When gaseous Si(NMe2)3(OH)⁺ (doublet, cation of: tris(dimethylamino)(hydroxy)silane) is calculated with ωB97X-D3(BJ), the shortest centre–ligand Si–N bond distance is 1.672 Å, the maximum centre-to-ligand Si–N distance is 1.747 Å, the Si–O separation is 1.623 Å, the min ∠N-Si-N is 96 °, the largest ∠N–Si–N is 112 ° and the θ_min(N–Si–O) is 106 °.